Within PET-OMAD-S (machine-learned potential), HfPd4Al3 (R-3m) is found to have an elastic stiffness constant C44 of 43.96 GPa, a ν_H of 0.369, a longitudinal wave speed c_L in a polycrystal of 4.782 km s⁻¹, a S-wave velocity of the polycrystalline material of 2.177 km s⁻¹ and a Θ_D (elastic) of 295.6 K.
Within PBEsol+SOC, the (010) surface plane of UAg2Tl2Se4 (C2/m) (6.3 Å film) is found to have an E_surf of 0.53 J/m2.
Within r2SCAN+rVV10, the (001) surface plane of LaIrO4 (P2_1/c) (3.7 Å film) is found to have an E_vac − E_VBM of 4.82 eV.
N substituting for S in TaSnS2Se2 (P-3m1) (1 in 8) was studied in r2SCAN+D3(BJ), where its electronic density of states near the Fermi level (within about 0.4 eV) equals 0.314 states/eV per atom.
A substitutional oxygen impurity at the germanium site (next to 3 Ge and 1 Sn) in Sn5Ge3Si4 (P3m1) (1 in 9) was studied in HSE, where its calculated occupied-unoccupied gap equals 0.000 eV.
Zn4SnSiGe2P8 (Cm) was studied in r²SCAN, where its mixing energy relative to Zn2SiGeP4 and Zn2SnGeP4 in the Pm structure equals 3.019 meV per atom.
Within r²SCAN, W4Mo3 (C2/m) is found to have a V/N of 15.8 A^3/atom.
Within mBEEF, a substitutional calcium impurity at the sodium site in CsNa2H3 (Immm) (1 in 18) (remark: doubtful: it includes the strain energy of another functional's geometry) is found to have an energy of substitution of 0.80 eV.
Cs2SnBr4I2 (I4/mmm) was studied in GGA-PBEsol, where its G_H equals 5.56 GPa, its VRH Young's modulus equals 14.26 GPa, its elastic stiffness constant C11 equals 18.40 GPa, its elastic stiffness constant C12 equals 5.32 GPa, its elastic stiffness constant C13 equals 9.03 GPa and its elastic stiffness constant C33 equals 14.71 GPa.
The (10-10) surface plane of Ga5AlN3As3 (P31m) (16.0 Å film) was studied in r²SCAN, where its electronic density of states near the Fermi level (within about 0.2 eV) equals 0.033 states/eV per atom.
Within HSE, a substitutional cadmium impurity at the indium site in Mg2InBi (Pmmn) (1 in 8) (remark: doubtful) is found to have an energy of substitution of 0.05 eV.
Within SCAN+rVV10, a substitutional tin impurity at the carbon site (site 6 of 6) in GeSiC3 (Cm) (1 in 18) is found to have an electronic density of states near the Fermi level (within about 0.4 eV) of 0.100 states/eV per atom.
A neutral missing scandium atom in ScPd5Si (P4/mmm) (28-atom cell, from the pure elements) was studied in r2SCAN+SOC (remark: doubtful: it includes the strain energy of another functional's geometry), where its energy of formation equals 5.09 eV.
A neutral missing calcium atom in CaMg2LaAg4 (R-3m) (32-atom cell) was studied in GGA-PBEsol, where its electronic density of states near the Fermi level (within about 0.4 eV) equals 0.567 states/eV per atom.
The (10-10) surface of TiNb2Mo4Al (R-3m) (5.2 Å film) was studied in GGA-PBEsol, where its electronic density of states near the Fermi level (within about 0.2 eV) equals 1.189 states/eV per atom.
A (100) thin film of CaPdAuGa2 (about 8 Å thick (on the ordered crystal's own axes)) was studied in vdW-DF3-opt1 (remark: doubtful), where its electronic density of states near the Fermi level (within about 0.2 eV) equals 0.649 states/eV per atom.
The (110) surface of MnCo5 (P4/mmm) (5.2 Å film) was studied in MEAM (force field), where its E_surf equals 2.04 J/m2.
Within HSE, the (100) surface plane of Nb3V5 (Cmmm) (7.8 Å film) is found to have an electronic density of states near the Fermi level (within about 0.2 eV) of 0.756 states/eV per atom.
Within GGA-PBEsol, the (010) surface plane of Sr3Ir2Ga4 (C2/m) (8.9 Å film) is found to have a work function Φ of 3.33 eV.
Within r2SCAN+rVV10, a substitutional iron impurity at the platinum site (next to 3 S and 3 Se) in Pt2SSe3 (P3m1) (1 in 8) is found to have an electronic density of states near the Fermi level (within about 0.4 eV) of 0.208 states/eV per atom, a spin polarisation near the Fermi level of -22.92 %, a total spin moment m_s of the cell of 1.058 μB and a largest local spin magnetic moment μ_spin of 1.334 μB.
Within r²SCAN, Ge substituting for Al in Nb4AlC2 (Cmcm) (1 in 4) is found to have an energy of substitution of -0.43 eV.
SnGe7Te8 (Pm) was studied in DFT-LDA, where its calculated widest DOS gap near the Fermi level E_F equals 0.420 eV and its calculated occupied-unoccupied gap equals 0.420 eV.
Within r²SCAN, a substitutional antimony impurity at the silicon site in Ti6Ge2Si (P31m) (1 in 6) is found to have an energy of substitution of 1.39 eV.
The (110) surface plane of Mg4Au3Ga (P4/mmm) (6.9 Å film) was studied in r²SCAN, where its average nearest-neighbor distance equals 2.782 Å, its geometric slab thickness excluding atomic radii equals 4.974 Å and its separation of the closest pair of atoms equals 2.726 Å.
Ag2SiS3 (Cc) was studied in GGA-PBEsol, where its unit-cell edge length a equals 6.552 Å, its lattice constant b equals 12.05 Å and its cell length c equals 6.446 Å.
Ru substituting for Hf in HfSiO4 (I41/amd) (1 in 8) was studied in SOGGA, where its total spin moment m_s of the cell equals 4 μB and its largest local spin magnetic moment μ_spin equals 2.804 μB.
Ga5AlN6 (Pm) was studied in HSE, where its calculated widest DOS gap near the Fermi level E_F equals 3.338 eV and its calculated occupied-unoccupied gap equals 3.338 eV.
Within optB88-vdW, a neutral tin antisite on the platinum site in Pt2Pd8Sn (P-1) (33-atom cell, from the pure elements) (remark: doubtful: it includes the strain energy of another functional's geometry) is found to have an energy of formation of -0.97 eV.
The (110) surface plane of Ra2CaSeO6 (Fm-3m) (11.7 Å film) was studied in HSE (remark: doubtful: it includes the strain energy of another functional's geometry), where its E_surf equals 1.14 J/m2.
Within r²SCAN, Ru8PtRh3 (P1) (close pair) is found to have an electronic density of states near the Fermi level (within about 0.4 eV) of 0.968 states/eV per atom and a defect pairing energy (negative when pairing is favourable) of -0.025 eV.
The (100) surface plane of InGa4AsSb4 (Imm2) (8.7 Å film) was studied in HSE, where its calculated band gap equals 1.28 eV.
The (110) surface plane of TaSe4 (P4/mcc) (16.7 Å film) was studied in MACE-MPA-0 (machine-learned potential), where its E_surf equals 0.07 J/m2.